Calculated properties

[DFT (r2SCAN)] Au₆Si (P4/mmm, No. 123), point defect V_Au⁰ (site 2 of 3), 28-atom host supercell, Si-rich regime: formation energy = 0.41 eV
[DFT (r2SCAN)] In3Ga2AlN6 (P2), neutral N vacancy (next to 1 Al, 1 Ga and 2 In), 24-atom cell, from the pure elements: formation energy = 3.08 eV
[OFR2] Hf₂Zr₃Sb₃ (P6₃/mcm, No. 193), point defect Hᵢ⁰, 32-atom supercell, elemental reference states (remark: doubtful: it includes the strain energy of another functional's geometry): formation energy = -0.96 eV
[DFT (r2SCAN)] Sc4HfNi5 (P4/mmm), neutral Hf vacancy, 40-atom cell, from the pure elements: formation energy = 2.83 eV
[DFT (PBEsol)] HfNiP (Pnma), neutral Ni vacancy, 24-atom cell, from the pure elements: formation energy = 1.19 eV
[r2SCAN+SOC] ZrRh₈Sb₂ (Immm, No. 71), point defect Zrᵢ⁰, 33-atom supercell, elemental reference states: formation energy = -2.87 eV
[PET-OMat-S (machine-learned potential)] Mg₂InAl₃O₈ (C2/m, No. 12), point defect V_Al⁰ (6-fold site), 28-atom supercell, elemental reference states: formation energy = 11.26 eV
[r2SCAN+rVV10] Pb₄Sn₃S₇ (Imm2, No. 44), point defect Sn_S⁰ (site 3 of 7), 28-atom supercell, elemental reference states: formation energy = 2.74 eV
[r2SCAN+SOC] BaZn₃P₃ (Pm3̄n, No. 223), point defect P_Zn⁰, 28-atom supercell, elemental reference states: formation energy = 0.60 eV
[DFT (LDA)] K₃SiF₇ (P4/mbm, No. 127), point defect V_F⁰ (3-fold site), 44-atom supercell, elemental reference states (remark: doubtful: it includes the strain energy of another functional's geometry): formation energy = 6.69 eV
[DFT (r2SCAN)] MnCo2Sn (P4/mmm), neutral Co-on-Mn antisite, 32-atom cell, from the pure elements: formation energy = 0.36 eV
[DFT (r2SCAN)] NaAuPbTe₂ (P1̄, No. 2), point defect Pbᵢ⁰, 30-atom supercell, elemental reference states: formation energy = 1.51 eV